First-principles data

| compound | system | theory | remark | E_onset (O K-edge, σ = 0.25 Mb) [eV] | E_centroid (O K-edge XAS, 528–548 eV) [eV] | energy of the sole O K-edge XANES peak [eV] |
|---|---|---|---|---|---|---|
| amorphous indium gallium zinc oxide with an atomic ratio of In:Ga:Zn = 1:1:2 | O atom (of a hydroxyl; neighbours Zn at 1.96 Å (which has 4 O), In at 2.13 Å (5 O); H at 0.979 Å; 0.98 Å from the defect) at interstitial H (charge +1; as a hydroxyl; nearest metals Zn at 2.3 Å, In at 2.5 Å, Zn at 2.6 Å, In at 2.7 Å and Zn at 3.2 Å), spectrum broadened by 1 eV, photon energies calibrated using the experimental ZnO peak | r2SCAN with a full core hole | such values missed their lab check; a learned potential made the glass | 533.08 | 539.35 | 538.0 |